ordered Mg0.5Zn0.5S0.625Te0.375 (P3m1), point defect Br_Te (site 3 of 3), 1 out of 9 | hybrid DFT (HSE06) | theoretical largest energy gap near the Fermi level 0.770 eV | theoretical HOMO-LUMO gap 0.000 eV
ZrS3 (zirconium trisulfide) (P2_1/m), point defect La_Zr, 1 out of 8 | BEEF-vdW | theoretical largest energy gap near the Fermi level 1.171 eV [measured: undoped ZrS3 (ZrSe3 type, P21/m): optical gap 2.08 eV (single crystal, indirect exciton gap, E perpendicular to b, optical absorption)]